formula	space group	functional	result
NiPdRaSi2	Pbcm	r2SCAN+rVV10	magnetic moment per atom 0.00 μB/atom
AlGa3P4 on Si at +0% strain, anion first	-	DFT-PBEsol	abs(ε_barrier) 0.220 %
P6Pt4Tl	C2/c	a learned potential, on a structure that the potential relaxed and DFT didn't	V_MLIP (MLIP-relaxed geometry, not DFT-relaxed) 16.68 Å³/atom; E_f (MLIP energy and geometry, not DFT-relaxed) -0.596 eV/atom; ML-potential decomposition energy (negative if stable, structure relaxed by the potential and not by DFT) 49 meV atom⁻¹
AlBaGa5La3	Amm2	DFT-r2SCAN	atomic volume 27.5 Å³/atom